Crystal	Space group	Theory	Remark	Highest optical phonon frequency at Γ [1/cm]
tetragonal Sn4PtCo	No. 123	RPBE	without LO-TO splitting	172